DFT results

Calculations on PtCuAl$_3$ (space group P3m1, #156) ((0001) in-plane biaxial strain of +1%) with PBE yield a volume of 16.0 Å^3/atom.
With PBE, we obtain for Sr$_2$NbTiO$_6$ (space group P4/mmm, #123) an electronic density of states near the Fermi level (within about 0.2 eV) of 0.204 states/eV per atom.
With WC, we obtain for a two-dimensional (2D) nanosheet of MoReS$_4$ an electronic density of states near the Fermi level (within about 0.2 eV) of 0.552 states/eV per atom.
With LDA, we obtain for In$_2$GaSb$_2$Bi (space group Imm2, #44) an E$_f$ of -0.03 eV per atom.
With GW (G0W0@PBE), we obtain for HfNiSi (space group F-43m) (at 4 GPa) a calculated direct gap E$_g$,dir of 1.855 eV.
Calculations on NbW3Se6Te2 (space group Pm) (+0.8% uniaxial strain along [010]) with PBE+D3(BJ) yield a lattice parameter along the a axis of 5.824 Å, a b of 3.399 Å, a cell parameter along the c axis of 12.96 Å, a volumetric mass density of 8.893 g cm⁻³, an avg. NN distance r$_{NN}$ of 2.573 Å and a minimum first-shell distance around Te of 2.725 Å.
With LAK, we obtain for In$_3$Au$_5$Se$_4$ (space group C2/m, #12) (remark: doubtful) an electronic density of states near the Fermi level (within about 0.4 eV) of 0.106 states/eV per atom.
Calculations on PtGaAl (space group R-3m, #166) with PET-OMat-S (machine-learned potential) yield an E$_f$ of -0.75 eV per atom.
With MS2, we obtain for cubic HfO$_2$ (space group Fm-3m, #225) an electron band mass of 0.84 m₀.
Experiment gives PbTe (Fm-3m) a smallest direct gap of 0.32 eV (rocksalt, 300 K, direct). With HSE06@PBE, we obtain for rock-salt PbTe (space group Fm-3m) a calculated direct gap E$_g$,dir of 1.141 eV.
With PBEsol, we obtain for Li2PtO2 (space group Immm) (on the lattice of Li2NiO2) an avg. NN distance r$_{NN}$ of 1.920 Å and a ⟨d⟩ from the Pt site to its 4 NNs of 1.993 Å.
With rev-vdW-DF2, we obtain for ordered Cd$_{0.5}$Zn$_{0.5}$Br$_2$ (space group P2/m, #10) (fixed MgZnBr$_4$ cell) an avg. NN distance r$_{NN}$ of 2.656 Å and a ⟨d⟩ from the Cd site to its 6 NNs of 2.756 Å.
With PET-OMat-S (machine-learned potential), we obtain for Ga2PAs (space group P3m1) a bulk elastic modulus of 66 GPa.
Calculations on a two-dimensional (2D) nanosheet of ZrI$_2$ with PBEsol yield an electron affinity (EA) of 3.70 eV.
Calculations on Ta2NbP3 (space group Pmc21) with MACE-MPA-0 (machine-learned potential) yield a lowest optical phonon frequency at Γ (imaginary shown as negative) of 34.16 cm⁻¹.
Calculations on Ni$_4$Al$_3$Sn (space group Im-3m, #229) with r²SCAN yield a volume of 12.7 Å^3/atom.
Calculations on Sn$_4$Si$_3$C (space group P3m1, #156) with MS2 yield an electronic density of states near the Fermi level (within about 0.2 eV) of 0.266 states/eV per atom.
With revPBE+D3(BJ), we obtain for In2AsSb (space group R-3m) an electronic density of states near the Fermi level (within about 0.2 eV) of 0.543 states/eV per atom and an avg. Fermi velocity v$_F$ of 7.823 10⁵ m/s.
Calculations on Ge3Si3N8 (space group R-3m) with r²SCAN yield an electron band mass of 0.37 m₀.
With r²SCAN, we obtain for TiGeO$_4$ (space group P-42$_1$m, #113) (-2.25% biaxial strain parallel to (001), zero out-of-plane strain) an avg. NN distance r$_{NN}$ of 1.877 Å, a minimum first-shell distance around Ti of 1.913 Å and a longest Ti–neighbour distance in the first coordination sphere of 1.947 Å.
With r²SCAN, we obtain for RbYCr$_2$O$_6$ (space group P4/mmm, #123) (-3.6% axial strain in the [100] direction) (remark: doubtful: it includes the strain energy of another functional's geometry) a strain energy of 8.699 meV atom⁻¹.
Calculations on Fe2CoPd (space group P4/mmm) with r²SCAN yield an electronic density of states near the Fermi level (within about 0.2 eV) of 0.376 states/eV per atom, an avg. Fermi velocity v$_F$ of 5.304 10⁵ m/s, a spin polarisation in the vicinity of the Fermi level of -41.64 % and a largest local magnetic moment (spin contribution) of 3.283 μB.
Calculations on Ni5S8 (space group C2/m) with LDA yield an electronic density of states near the Fermi level (within about 0.4 eV) of 0.580 states/eV per atom.
Calculations on Ga$_2$Al$_2$PAs$_3$ (space group Cm, #8) (-1% axial strain in the [100] direction) with r²SCAN yield an electron band mass of 0.12 m₀.